First-principles data

When PtNi2Fe3 in P3m1, no. 156 is calculated with EAM (force field), the lowest ω_opt(Γ) (< 0 if imaginary) is 113.2 cm-1.

When SrZrO3 in Pm-3m, no. 221 (fixed BaZrO3 cell) is calculated with DFT-PBE, the lowest ω_opt(Γ) (< 0 if imaginary) is -83.87 cm-1, the ε∞ (isotropic average) is 4.614, the orientationally averaged refractive index in the long-wavelength limit is 2.148 and the birefringence n∥ − n⊥ relative to the optic axis is 0.000.

When Cr6CoCu in P-6m2, no. 187 is calculated with MACE-MPA-0 (machine-learned potential), the lowest ω_opt(Γ) (< 0 if imaginary) is -74.89 cm-1.

We ran PET-MAD-S 1.6 (machine-learned potential) on CdAg2Sn in Fm-3m, no. 225 and found that its lowest ω_opt(Γ) (< 0 if imaginary) is 61.75 cm-1.

We ran DFT-PBEsol on C15 SrPd2 and found that its lowest ω_opt(Γ) (< 0 if imaginary) is 82.72 cm-1.

We ran DFT (LDA) on Rb4SnS4 in P-43m, no. 215 and found that its lowest ω_opt(Γ) (< 0 if imaginary) is 36.56 cm-1.

When ordered ZnSe0.5Te0.5 in P3m1, no. 156 (at p = 2 GPa) is calculated with MACE-MPA-0 (machine-learned potential), the lowest ω_opt(Γ) (< 0 if imaginary) is 42.91 cm-1.

We ran DFT-PBE on GeSc2Te4 in I-4m2, no. 119 and found that its lowest ω_opt(Γ) (< 0 if imaginary) is -29.25 cm-1.

We ran SevenNet-l3i5 (machine-learned potential) on Ba3HfZr2O9 in P4/mmm, no. 123 and found that its lowest ω_opt(Γ) (< 0 if imaginary) is 62.79 cm-1.

We ran DFT-r2SCAN on a sheet of YLuCl6 (+0.75% biaxial strain in its plane) and found that its lowest ω_opt(Γ) (< 0 if imaginary) is 58.33 cm-1.

We ran PBE+D3(BJ) on AsF5 in I4/m, no. 87 and found that its lowest ω_opt(Γ) (< 0 if imaginary) is -110.8 cm-1, its ε∞ (isotropic average) is 2.156, its orientationally averaged refractive index in the long-wavelength limit is 1.468 and its birefringence n∥ − n⊥ relative to the optic axis is 0.091.

When InGa4AlSb6 in P3m1, no. 156 is calculated with SevenNet-l3i5 (machine-learned potential), the lowest ω_opt(Γ) (< 0 if imaginary) is 22.60 cm-1.

We ran DFT-PBE on ordered Si0.5Ge0.5O2 in Cmmm, no. 65 and found that its lowest ω_opt(Γ) (< 0 if imaginary) is 184.8 cm-1, its ε∞ (isotropic average) is 3.941 and its orientationally averaged refractive index in the long-wavelength limit is 1.985.

When Si2N2O in Cmc21, no. 36 (-1.2% isotropic strain within the (010) plane) is calculated with PET-OMAD-S+D3(BJ) (machine-learned potential), the lowest ω_opt(Γ) (< 0 if imaginary) is 235.5 cm-1.

We ran MACE-MPA-0 (machine-learned potential) on Sr2RuTiO6 in I4/m, no. 87 and found that its lowest ω_opt(Γ) (< 0 if imaginary) is 15.22 cm-1.

When a 2D slab of ZrSnS4 is calculated with MACE-MPA-0 (machine-learned potential), the lowest ω_opt(Γ) (< 0 if imaginary) is 50.95 cm-1.

When hcp Ag in P63/mmc, no. 194 (-1% strain applied along the [0001] axis) is calculated with PET-OMAD-S (machine-learned potential), the lowest ω_opt(Γ) (< 0 if imaginary) is 66.85 cm-1.

When tetradymite-type Sb2SeTe2 (+3% strain along the [11-20] axis, no transverse cell relaxation) is calculated with DFT (LDA), the lowest ω_opt(Γ) (< 0 if imaginary) is 46.70 cm-1.

When fluorite-type CoSi2 in Fm-3m (-1.5% biaxial strain in the (111) plane, other dimensions held) is calculated with DFT (LDA), the lowest ω_opt(Γ) (< 0 if imaginary) is 362.9 cm-1.

When CuPt-ordered In0.5Ga0.5As is calculated with revPBE+D3(BJ), the lowest ω_opt(Γ) (< 0 if imaginary) is 44.40 cm-1.

When ordered Ga0.5Al0.5Bi in P-4m2, no. 115 (+4.5% [100]/[001] shear strain) is calculated with DFT-PBE, the lowest ω_opt(Γ) (< 0 if imaginary) is 35.21 cm-1.

When Mo3W5N8 in Cm is calculated with PET-OMat-S (machine-learned potential), the lowest ω_opt(Γ) (< 0 if imaginary) is 79.89 cm-1.

We ran r2SCAN+D3(BJ) on Hg2ZnSTe2 in P3m1, no. 156 and found that its lowest ω_opt(Γ) (< 0 if imaginary) is 11.73 cm-1.

When Li6SnWS8 in P-42m is calculated with PET-MAD-S 1.6 (machine-learned potential), the lowest ω_opt(Γ) (< 0 if imaginary) is 22.89 cm-1.

We ran MACE-MPA-0 (machine-learned potential) on MgCd2Zn2O5 in R3m and found that its lowest ω_opt(Γ) (< 0 if imaginary) is 36.55 cm-1.

We ran SevenNet-l3i5 (machine-learned potential) on RbScRu2O6 in P4/mmm, no. 123 and found that its lowest ω_opt(Γ) (< 0 if imaginary) is -255.4 cm-1.

We ran DFT-PBEsol on SrCu2S2 in I4/mmm, no. 139 and found that its lowest ω_opt(Γ) (< 0 if imaginary) is 80.42 cm-1.

We ran PW91 on Pb3Se2Te in P-3m1 and found that its lowest ω_opt(Γ) (< 0 if imaginary) is 35.66 cm-1.

We ran PET-OMAD-S (machine-learned potential) on NaBSe2 in P3m1, no. 156 and found that its lowest ω_opt(Γ) (< 0 if imaginary) is 50.43 cm-1.

When AlSb in Pmmn (+1.6% biaxial strain in the (100) plane) is calculated with DFT-PBEsol, the lowest ω_opt(Γ) (< 0 if imaginary) is 27.12 cm-1.

When Ta3VO10 in Pm, no. 6 is calculated with PET-MAD-S 1.6 (machine-learned potential), the lowest ω_opt(Γ) (< 0 if imaginary) is -156.2 cm-1.

When CsAuSe in Cmcm, no. 63 (+0.75% isotropic strain within the (001) plane) is calculated with DFT-r2SCAN, the lowest ω_opt(Γ) (< 0 if imaginary) is 12.00 cm-1.